| formula | case | functional | result |
|---|---|---|---|
| Hf(CpH)Cl2 adsorbed on Hf/N-terminated HfN(100) | - | rev-vdW-DF2 | minimum bond length from adsorbed-species hafnium to surface nitrogen 2.15 Å; shortest Hf_ads–Hf_surf distance 3.11 Å; minimum bond length from adsorbed-species carbon to surface hafnium 2.57 Å; minimum bond length from adsorbed-species chlorine to surface hafnium 2.62 Å; max. Hf-C bond length (adsorbate) 2.60 Å; longest C-C bond length in the adsorbate 1.56 Å |
| Hf(NMe2)4 adsorbed on GaN(10-10), with one NH2 on each top Ga and one H on each top N | coverage 1.01 per nm², intact | r2SCAN+rVV10 | min. d(Hf–N), adsorbate Hf to surface N 2.54 Å; shortest H···N hydrogen-bond distance (surface N-H donor) 2.13 Å; largest-magnitude change in Hf-N bond length on adsorption (signed) 0.050 Å; largest-magnitude change in C-H bond length on adsorption (signed) 0.010 Å |